First-principles data

Nb2Ti3C5(100) surface in C2/m, 4.4 Å thick film by r2SCAN → work function Φ 4.11 eV